First-principles data

[RPBE on rescaled r2SCAN geometries] titanium disilicide (space group #70), B_{i} diffusion (remark: not checked against measurements): E_m (3D diffusion, without ZPE) = 1.84 eV, energy barrier to diffusion in 3D with zero-point vibrational energy from r2SCAN = 1.81 eV
[r2SCAN+rVV10 on rescaled r2SCAN geometries] trinickel aluminide (space group #221), H_{i} diffusion (remark: not checked against measurements; run without spin, though r2SCAN would give the crystal moments): E_m (3D diffusion, without ZPE) = 1.17 eV, energy barrier to diffusion in 3D with zero-point vibrational energy from r2SCAN = 1.21 eV
[PBEsol on rescaled r2SCAN geometries] zirconium(IV) carbide (space group #225), H_{i} diffusion (remark: not checked against measurements): E_m (3D diffusion, without ZPE) = 0.51 eV, energy barrier to diffusion in 3D with zero-point vibrational energy from r2SCAN = 0.35 eV
[RPBE] elemental iron (space group #229), H_{i} diffusion, ferromagnetic state (remark: this method missed its lab check on activation energies): E_m (3D diffusion, without ZPE) = 0.09 eV, E_m (3D diffusion, with ZPE) = 0.04 eV
[PBEsol on rescaled r2SCAN geometries] columbium (space group #229), C_{i} diffusion (remark: the same calculation in r2SCAN missed its lab check on diffusivities): E_m (3D diffusion, without ZPE) = 1.44 eV, energy barrier to diffusion in 3D with zero-point vibrational energy from r2SCAN = 1.40 eV
[RPBE on rescaled r2SCAN geometries] ScAl (space group Pm-3m), F migration by the interstitial mechanism (remark: not checked against measurements): E_m (3D diffusion, without ZPE) = 0.86 eV, energy barrier to diffusion in 3D with zero-point vibrational energy from r2SCAN = 0.87 eV
[DFT (r2SCAN)] copper dialuminide (space group #140), H_{i} diffusion (remark: not checked against measurements; in at least one functional the barrier is too small to resolve): E_m (3D diffusion, without ZPE) = 0.57 eV, E_m (3D diffusion, with ZPE) = 0.50 eV
[RPBE on rescaled r2SCAN geometries] tantalum(III) nitride (space group #187), H_{i} diffusion (remark: not checked against measurements): E_m (3D diffusion, without ZPE) = 2.39 eV, energy barrier to diffusion in 3D with zero-point vibrational energy from r2SCAN = 2.38 eV
[RPBE on rescaled r2SCAN geometries] titanium monoaluminide (space group #123), F_{i} diffusion (remark: not checked against measurements; run without spin, though r2SCAN would give the crystal moments): E_m (3D diffusion, without ZPE) = 0.54 eV, energy barrier to diffusion in 3D with zero-point vibrational energy from r2SCAN = 0.53 eV
[DFT (r2SCAN)] nickel monoaluminide (space group #221), N_{i} diffusion (remark: not checked against measurements): E_m (3D diffusion, without ZPE) = 0.49 eV, E_m (3D diffusion, with ZPE) = 0.47 eV
[PBEsol on rescaled r2SCAN geometries] palladium (space group #225), O_{i} diffusion (remark: the same calculation in r2SCAN missed its lab check on diffusivities; run without spin, though r2SCAN would give the crystal moments): E_m (3D diffusion, without ZPE) = 0.83 eV, energy barrier to diffusion in 3D with zero-point vibrational energy from r2SCAN = 0.80 eV
[RPBE on rescaled r2SCAN geometries] Cu (space group Fm-3m), B migration by the interstitial mechanism (remark: the same calculation in r2SCAN missed its lab check on diffusivities): E_m (3D diffusion, without ZPE) = 0.85 eV, energy barrier to diffusion in 3D with zero-point vibrational energy from r2SCAN = 0.82 eV